formula & symmetry & system & theory & remark & result & observed \\
\hline
Na5HCl4 & I4/mmm & (100) surface, 5.9 Å film & WC & - & surface energy σ 0.40 J/m^2 & - \\
Al$_4$CuPdY$_2$ & Amm2, No. 38 & (010) face, 8.5 Å thick film & hybrid DFT (HSE06) & - & theoretical band gap E$_g$ 0.00 eV & - \\
Rh$_7$Yb$_4$As$_6$ & Im-3m, No. 229 & neutral ytterbium monovacancy (VYb), 34-site supercell, all Δμ = 0 relative to the elemental phases & optPBE-vdW & doubtful: it includes the strain energy of another functional's geometry & E$_f$ 3.28 eV & - \\
Ti5Mo5Ge3Si3 & Cm & neutral Ti-on-Mo antisite (4-fold site), 32-atom cell & DFT-LDA & - & density of states within about 0.4 eV of the Fermi energy 0.540 states/eV per atom & - \\
Pt$_6$ScY$_5$ & C2/m, No. 12 & neutral platinum monovacancy (VPt) (next to 6 Pt, 1 Sc and 7 Y), supercell size: 24 atoms & r2SCAN+SOC & - & density of states within about 0.4 eV of the Fermi energy 0.546 states/eV per atom & - \\
Y3MnAl3Ge2 & P-62m & V_Al^×, 27 atoms per supercell & hybrid DFT (HSE06) & not the ground state & density of states within about 0.4 eV of the Fermi energy 0.331 states/eV per atom; electron spin polarization in an energy window around E$_F$ -6.91 %; net μ$_{spin}$ per cell 9.485 μB; maximum site-projected spin moment 3.948 μB & - \\
In$_3$Pd$_2$PtY$_3$ & P-62m, No. 189 & (10-10) face, 13.1 Å thick film & r2SCAN+SOC & - & workfunction 3.44 eV & - \\
1T-VSe$_2$ & - & - & rVV10 & - & unit-cell parameter a 3.415 Å; cell length c 6.175 Å & a = 3.355, c = 6.134 Å (CdI2 type) \\
Ga$_6$Co$_4$TiSc & Amm2, No. 38 & - & hybrid DFT (HSE06) & doubtful: the average over energy may be far from the value at the Fermi level itself, and can even change the other way & density of states within about 0.4 eV of the Fermi energy 0.370 states/eV per atom & - \\
Hg$_3$Cd$_2$Te$_5$ & Imm2, No. 44 & (100) face, 4.6 Å thick film & BEEF-vdW & - & ionization energy 5.37 eV & - \\
Sn$_2$Mg & R32, No. 155 & neutral tin monovacancy (VSn) (next to 6 Mg and 6 Sn), supercell size: 24 atoms & MS-PBEl & doubtful & density of states within about 0.4 eV of the Fermi energy 0.480 states/eV per atom & - \\
CuAlSTe & Cc & Sb substituting for Te, 1 in 8 & DFT (PBEsol) & doubtful: the moment doesn't fit the electron count, so bands are partly filled on this k-mesh & net μ$_{spin}$ per cell 0.832 μB; maximum site-projected spin moment 0.131 μB & - \\
Ti2IrSi2 & C2/m & (010) surface, 7.7 Å film & hybrid DFT (HSE06) & - & theoretical band gap E$_g$ 0.00 eV & - \\
Pd2Ni3GeSi3 & Amm2 & neutral Si-on-Pd antisite, 36-atom cell & DFT (r2SCAN) & - & density of states within about 0.4 eV of the Fermi energy 0.363 states/eV per atom & - \\
Sc$_2$S$_3$ & C2/c, No. 15 & - & hybrid DFT (HSE06) & - & mean atomic volume 21.2 A^3/atom & - \\
NiHf$_2$Si$_2$ & C2/m, No. 12 & (010) face, 3.8 Å thick film & DFT (PBEsol) & - & workfunction 4.36 eV & - \\
Pd$_9$VHf$_2$ & P4/mmm, No. 123 & - & hybrid DFT (HSE06) & - & density of states within about 0.4 eV of the Fermi energy 0.159 states/eV per atom; electron spin polarization in an energy window around E$_F$ 18.15 %; maximum site-projected spin moment 1.985 μB & - \\
HfMoSn3Se10 & Cm & - & r2SCAN+rVV10 & - & mean atomic volume 25.0 A^3/atom & - \\
Zr$_4$SiC$_2$P & P-6m2, No. 187 & - & hybrid DFT (HSE06) & - & density of states within about 0.2 eV of the Fermi energy 0.278 states/eV per atom & - \\
Na$_3$H$_2$I & - & slab model of the (100) surface, thickness t ≈ 9 Å (ordered-cell indices) & MS1 & - & CBM depth below vacuum 0.95 eV & - \\
SnZnAsSb & Cc, No. 9 & (010) face, 12.9 Å thick film & PET-OMAD-S (machine-learned potential) & - & surface energy σ 0.53 J/m^2 & - \\
HgS & Pmmn, No. 59 & (100) face, 6.3 Å thick film & hybrid DFT (HSE06) & - & surface energy σ 0.20 J/m^2 & - \\
Mo$_6$VTa & P4/mmm, No. 123 & hafnium replacing tantalum (Hf$_\text{Ta}$), on 1 of 4 sublattice sites & r2SCAN+SOC & - & density of states within about 0.4 eV of the Fermi energy 0.525 states/eV per atom & - \\
chalcopyrite CdSnAs2 & I-42d & Al substituting for Cd, 1 in 8 & DFT-LDA & doubtful: it includes the strain energy of another functional's geometry & substitution energy E$_{sub}$ -0.36 eV & - \\